First-principles data

HSE06-D3(BJ)//r2SCAN+rVV10 with a ωB97M-V cluster correction gives the etch step (*Ge)GeCl3 + HF(g) → *GeH + GeCl3F(g) (HF breaking the last Ge-Ge back bond) on (111)-oriented germanium in which every top surface atom carries one H atom (lateral cell size: 1.25 nm²) (remark: not checked against measurements) an adsorption energy before reaction (negative if bound) of -0.22 eV, a reaction energy (from the separated reactants to the separated products) of 0.61 eV, a reaction energy (from the separated reactants to the adsorbed products, before desorption) of 0.28 eV and a desorption energy of the gaseous product of 0.33 eV.

RPBE//r2SCAN+rVV10 predicts that the reaction O-WCl4* + AlEt3 → O-WEtCl3* + AlEt2Cl (ligand swap with a co-reactant; following O-H* + WCl5 → O-WCl4* + HCl; the grafted W is bonded to one O and one OH of the surface) on α-cristobalite SiO2(101) surface with a single-silanol density of 4.9 nm⁻² (1.63 nm² simulation cell) (remark: not checked against measurements) has an adsorption energy before reaction (negative if bound) of 0.10 eV, a reaction energy (from the separated reactants to the separated products) of -1.08 eV, a reaction energy (from the separated reactants to the separated products, at the best site found) of -0.82 eV, a reaction energy (from the separated reactants to the adsorbed products, before desorption) of -0.67 eV and a desorption energy of the gaseous product of -0.41 eV.

RPBE//r2SCAN+rVV10 gives the etch step (*N)2(*NH)SiF + HCl(g) → (*N)(*NH)SiClF + *NH (HCl breaking the Si-N back bond (to *N)) on β-Si3N4(0001) slab capped with 6.0 OH/nm² and 6.0 NH/nm² (lateral cell size: 1.50 nm²) (remark: not checked against measurements; the surface is metastable, as it has a lower form) an adsorption energy before reaction (negative if bound) of -0.03 eV.

rev-vdW-DF2//r2SCAN+rVV10 gives the reaction P(SiH3)3(g) → P(SiH3)2* + SiH3* (dissociative adsorption) at neighbouring atoms of two dimers in one row (bare Si and bare Si) on H-terminated Si(001)-(2×1) except at the reaction site (2.36 nm² simulation cell) (remark: not checked against measurements) an adsorption energy before reaction (negative if bound) of -1.58 eV and a reaction energy (from the separated reactants to the product) of -2.83 eV.

ωB97M-V//r2SCAN+rVV10 predicts that the reaction O-H* + InMe3 → O-InMe2* + CH4 (first ligand exchange) on GaN(0001) with every top Ga atom capped, three in four by OH and one in four by H2O (1.05 nm² simulation cell) (remark: not checked against measurements; other bonds change too; the polar slab has an unscreened field) has an adsorption energy before reaction (negative if bound) of -0.93 eV, a reaction energy (from the separated reactants to the separated products) of -2.09 eV, a reaction energy (from the separated reactants to the adsorbed products, before desorption) of -2.30 eV and a desorption energy of the gaseous product of 0.22 eV.

r2SCAN+rVV10 predicts that the ligand transfer F* + SiBr4 → Br* + SiFBr3, which hands Br to a top Al atom (originally bonded to 2 O and 2 F) on amorphous Al2O3 surface with an F coverage of 7.2 nm⁻² (in-plane supercell area: 1.11 nm2) (remark: not checked against measurements; one patch of a glass that a learned potential made; the surface is metastable, as it has a lower form) has an adsorption energy before reaction (negative if bound) of -0.66 eV, a reaction energy (from the separated reactants to the separated products) of -0.30 eV, a reaction energy (from the separated reactants to the adsorbed products, before desorption) of -0.68 eV and a desorption energy of the gaseous product of 0.38 eV.

HSE06-D3(BJ)//r2SCAN+rVV10 predicts that the reaction Si2H6(g) → SiH3* + SiH3* (dissociative adsorption) at the two atoms of one dimer (bare As and bare As) on clean AlAs(001)-c(4×4)β (dimer in the middle of its block, 1.28 nm² surface cell) (remark: not checked against measurements) has an adsorption energy before reaction (negative if bound) of -0.57 eV.

rev-vdW-DF2//r2SCAN+rVV10 gives the reaction O-H* + HfCl4 → O-HfCl3* + HCl (first ligand exchange) on monoclinic HfO2(-111) bearing 2.3 terminal OH, 2.3 bridging OH and 2.3 H2O per nm² (hydroxylated) (computational cell spanning 1.31 nm^2) (remark: not checked against measurements; includes a rearrangement of the surface; other bonds change too) an adsorption energy before reaction (negative if bound) of -2.37 eV.